Calculated properties

crystal, space group, functional, enthalpy of formation [eV atom⁻¹]
Na2O3Zn2, "P43212, No. 96", DFT-PBEsol, -1.45
Mg10InAs, Amm2, DFT-PBEsol, -0.06
ordered Sn0.25Ge0.75S1.5Se0.5, "R-3m, No. 166", DFT (LDA), -0.32
Al3Se5TeTl3, "Cm, No. 8", PBE+D3(BJ), -0.40